DFT-HSE06 predicts that N on S's site beside N on S's site in the same plane in free-standing monolayer 2H-WS2 (remark: such values missed their lab check) has a charge-state transition level (-1/-2) referenced to the VBM of 2.19 eV, a charge-state transition level (-1/-2) under the CBM of 0.17 eV and an ε(-1/-2) vs. vacuum of -3.93 eV.

G0W0@r²SCAN + r²SCAN relaxation energies gives a Ta interstitial in beta-silicon nitride (remark: a lower state may be missing; spin-orbit coupling matters here, and is left out; less sure for a partly filled d or f shell; the host's gap may be too narrow; not converged with the cell's size; not checked against measurements) a charge-state transition level (0/-1) referenced to the VBM of 5.53 eV.

rev-vdW-DF2 predicts that Mo-substitutional Nb in freestanding ML 2H-MoS2 (remark: such values missed their lab check) has a charge-state transition level (+1/0) referenced to the VBM of -0.28 eV, a charge-state transition level (+1/0) under the CBM of 2.00 eV, an ε(+1/0) vs. vacuum of -6.44 eV, a charge-state transition level (0/-1) referenced to the VBM of 0.49 eV, a charge-state transition level (0/-1) under the CBM of 1.24 eV and an ε(0/-1) vs. vacuum of -5.67 eV.

DFT-HSE06 predicts that interstitial O in amorphous In-Ga-Zn oxide (In:Ga:Zn = 2:1:2) (at a site where it rests at charge 0 as a peroxide ion, with O bonded to Zn at 1.95 Å, In at 2.14 Å, and O bonded to In at 2.17 Å, In at 2.34 Å) (remark: a learned potential made the glass; not checked against measurements, and a related check on crystals missed; one site in one model) has a charge-state transition level (0/-2) referenced to the VBM of 1.81 eV.

HSE06 + a hydrogenic model with r²SCAN's band mass predicts that Al on the Cd site in cubic cadmium(II) sulfide (F-43m, #216) (remark: this method missed its lab check) has a charge-state transition level (+1/0) referenced to the VBM of 2.08 eV and a charge-state transition level (+1/0) under the CBM of 0.03 eV. When CdS (P63mc) is measured, the defect level below the conduction band is 0.03 eV (for Al, donor, Cd site) and the defect level below the conduction band is 0.03 eV (for Al, donor, on Cd site).

DD-r²SCAN predicts that a defect pair of Si on the Hf site and a N interstitial in monoclinic hafnium dioxide (in its lowest form at each charge) (remark: not checked against measurements) has a charge-state transition level (+2/+1) referenced to the VBM of 2.75 eV, a pressure derivative of the (+2/+1) level position above the valence-band maximum of 9 meV/GPa and a pressure derivative of the (+2/+1) level depth below the conduction-band minimum of -2 meV/GPa.

DFT-HSE06 predicts that a defect pair of B on the Si site and F on the C site in 4H-silicon carbide (in its lowest form at each charge) (remark: its two charges lie on unlike sites or axes; not checked against measurements) has a charge-state transition level (+2/0) referenced to the VBM of 1.76 eV, a pressure derivative of the (+2/0) level position above the valence-band maximum of 3 meV/GPa and a pressure derivative of the (+2/0) level depth below the conduction-band minimum of -1 meV/GPa.

PBEsol on r²SCAN geometries predicts that a single Rh atom inserted into an amorphous SiN:H network with 20 at.% H (mean over cells' lowest sites) (remark: not checked against measurements; the glass is a bond-switching model; the guest binds to a flaw of the glass in some cells; inside a band) has a charge-state transition level (+3/+2) referenced to the VBM of -0.42 eV and a charge-state transition level (+2/+1) referenced to the VBM of -0.14 eV.

DFT-HSE06 predicts that F on O's site next to Mg on In's site in bixbyite In2O3 (Ia-3) (in its lowest form at each charge) (remark: not checked against measurements) has a charge-state transition level (+1/0) referenced to the VBM of 0.35 eV, a pressure derivative of the (+1/0) level position above the valence-band maximum of -11 meV/GPa and a pressure derivative of the (+1/0) level depth below the conduction-band minimum of 48 meV/GPa.

DD-r²SCAN predicts that an O interstitial in aluminum nitride (in its lowest form at each charge) (remark: not checked against measurements) has a charge-state transition level (0/-2) referenced to the VBM of 3.81 eV, a pressure derivative of the (0/-2) level position above the valence-band maximum of 5 meV/GPa and a pressure derivative of the (0/-2) level depth below the conduction-band minimum of 39 meV/GPa.

DFT-HSE06 predicts that Be on In's site in free-standing monolayer InSe (remark: such values missed their lab check) has a charge-state transition level (+1/0) referenced to the VBM of 0.97 eV, a charge-state transition level (+1/0) under the CBM of 1.29 eV, an ε(+1/0) vs. vacuum of -5.46 eV, a charge-state transition level (0/-1) referenced to the VBM of 1.20 eV, a charge-state transition level (0/-1) under the CBM of 1.07 eV and an ε(0/-1) vs. vacuum of -5.24 eV.

DFT-HSE06 gives a H interstitial in CuAu-ordered Ga0.5Al0.5As (an ordered alloy) (remark: a lower state may be missing) a charge-state transition level (+1/-1) referenced to the VBM of 0.90 eV and a charge-state transition level (+1/-1) under the CBM of 0.94 eV.

DFT-HSE06 gives interstitial C next to interstitial H in diamond cubic Si (Fd-3m) (in its lowest form at each charge) a charge-state transition level (0/-1) referenced to the VBM of 1.05 eV, a pressure derivative of the (0/-1) level position above the valence-band maximum of -20 meV/GPa and a pressure derivative of the (0/-1) level depth below the conduction-band minimum of 2 meV/GPa.

DFT-HSE06 predicts that Ge on the Zr site in triclinic ordered Hf0.5Zr0.5O2 (P-1, #2) (an ordered alloy) (remark: the host's gap may be too narrow) has a charge-state transition level (0/-2) referenced to the VBM of 3.81 eV and a charge-state transition level (0/-2) under the CBM of 1.64 eV.

dielectric-dependent range-separated hybrid r²SCAN predicts that Te-substitutional Cu in freestanding ML 2H-MoTe2 (remark: such values missed their lab check) has a charge-state transition level (+1/0) referenced to the VBM of 0.55 eV, a charge-state transition level (+1/0) under the CBM of 1.35 eV, an ε(+1/0) vs. vacuum of -4.84 eV, a charge-state transition level (0/-1) referenced to the VBM of 1.20 eV, a charge-state transition level (0/-1) under the CBM of 0.71 eV and an ε(0/-1) vs. vacuum of -4.20 eV.

G0W0@r²SCAN + r²SCAN relaxation energies predicts that Ce on the Ta site in B-tantalum(V) oxide (C2/c, #15) (remark: less sure for a partly filled d or f shell; the host's gap is unsure; not converged with the cell's size; not checked against measurements) has a charge-state transition level (-1/-2) referenced to the VBM of 3.97 eV.

DD-r²SCAN gives Si on Zn's site next to a vacancy of Zn in wurtzite ZnO (P63mc) (in its lowest form at each charge) (remark: its two charges lie on unlike sites or axes; not checked against measurements) a charge-state transition level (+2/+1) referenced to the VBM of 0.53 eV, a pressure derivative of the (+2/+1) level position above the valence-band maximum of -25 meV/GPa and a pressure derivative of the (+2/+1) level depth below the conduction-band minimum of 40 meV/GPa.

rev-vdW-DF2 gives Se-substitutional Ga in freestanding ML 2H-MoSe2 (remark: such values missed their lab check) a charge-state transition level (+1/0) referenced to the VBM of 0.51 eV, a charge-state transition level (+1/0) under the CBM of 0.99 eV, an ε(+1/0) vs. vacuum of -5.03 eV, a charge-state transition level (0/-1) referenced to the VBM of 0.72 eV, a charge-state transition level (0/-1) under the CBM of 0.78 eV and an ε(0/-1) vs. vacuum of -4.82 eV.

DFT-HSE06 predicts that a defect pair of a F interstitial and an O interstitial in germanium (in its lowest form at each charge) has a charge-state transition level (+1/-1) referenced to the VBM of 0.20 eV, a pressure derivative of the (+1/-1) level position above the valence-band maximum of -29 meV/GPa and a pressure derivative of the (+1/-1) level depth below the conduction-band minimum of 80 meV/GPa.

r²SCAN with HSE06 band edges + a hydrogenic model with r²SCAN's band mass predicts that a Li interstitial in gallium(III) arsenide (remark: a lower state may be missing; spin-orbit coupling matters here, and is left out) has a charge-state transition level (+1/0) referenced to the VBM of 1.35 eV and a charge-state transition level (+1/0) under the CBM of 0.01 eV.

DFT-HSE06 gives a Ge-vacancy complex in diamond (carbon) (in its lowest form at each charge) a charge-state transition level (-1/-2) referenced to the VBM of 2.79 eV, a pressure derivative of the (-1/-2) level position above the valence-band maximum of 2 meV/GPa and a pressure derivative of the (-1/-2) level depth below the conduction-band minimum of 3 meV/GPa.

DD-r²SCAN gives Co on the Ga site in monoclinic IGZO (P2/m, #10) (with its cations ordered, in its lowest form at each charge) (remark: not checked against measurements) a charge-state transition level (0/-1) referenced to the VBM of 2.61 eV, a pressure derivative of the (0/-1) level position above the valence-band maximum of 12 meV/GPa and a pressure derivative of the (0/-1) level depth below the conduction-band minimum of 11 meV/GPa.

DFT-r2SCAN gives a defect pair of B on the Si site and an O vacancy in α-quartz silicon dioxide (net spin 0 μB at charge +1 and 1 μB at charge 0, in a metastable form at charge 0) (remark: this method missed its lab check) a charge-state transition level (+1/0) referenced to the VBM of 4.27 eV and a charge-state transition level (+1/0) under the CBM of 2.34 eV.

DFT-HSE06 predicts that Hg on the Ga site in gallium(III) nitride (in its lowest form at each charge) (remark: not checked against measurements) has a charge-state transition level (+1/0) referenced to the VBM of 0.22 eV, a pressure derivative of the (+1/0) level position above the valence-band maximum of -4 meV/GPa and a pressure derivative of the (+1/0) level depth below the conduction-band minimum of 42 meV/GPa.